First-principles data

At the r2SCAN meta-GGA level, Sn2Pd4MgCa (R-3m, #166) shows an absorption of a small sphere in water (400 to 700 nm) of 30 μm²/μm³ and an absorption of a small sphere in water (700 to 1350 nm) of 6.9 μm²/μm³. According to r2SCAN meta-GGA, BiNi4Sb12 (Im-3, #204) has an absorption of a small sphere in water (400 to 700 nm) of 11 μm²/μm³ and an absorption of a small sphere in water (700 to 1350 nm) of 4.0 μm²/μm³.